First-principles data

| Crystal | Space group | System | Method | Result |
|---|---|---|---|---|
| La4Ag2O | I4/mmm, no. 139 | neutral H in an interstitial position (H_i), 35-atom cell | OFR2 | density of states within about 0.4 eV of the Fermi level 0.860 states/eV per atom |
| Hf2CrN3 | P-3m1, no. 164 | substitutional Co on the Cr site (CoCr), 1 in 8 | DFT-r2SCAN | density of states within about 0.4 eV of the Fermi level 0.251 states/eV per atom; spin polarisation near the Fermi level -25.16 %; largest spin moment on one atom 2.266 μB |